[PBEsol] Co2AlGe2 [P-3m1, no. 164], (0001) plane strained biaxially by -1%: volume = 13.0 Å³/atom
[vdW-DF-C09] InAl3AsSb3 [P3m1, no. 156]: volume = 29.4 Å³/atom
[Stillinger-Weber (force field)] CdHg2ZnTe3S [Pm, no. 6]: volume = 29.8 Å³/atom
[r2SCAN] Ta2TiMoSi4 [Pmm2, no. 25]: volume = 15.3 Å³/atom